Crystal  Method  Remark  Result
Ta diffusion along the [1-210] symmetric tilt boundary with a (10-11) boundary plane in hcp Ru  PBEsol  the same calculation in r2SCAN missed its lab check  E(substitutional Ta) − E(most stable Ta state there) 0.00 eV; energy of the Ta_Ru–v_Ru pair above the most favourable Ta configuration there 2.10 eV
transgranular (lattice) diffusion of Ta in fcc Cu  r2SCAN  this method missed its lab check  E(substitutional Ta) − E(most stable Ta state there) 0.00 eV; energy of the Ta_Cu–v_Cu pair above the most favourable Ta configuration there 1.12 eV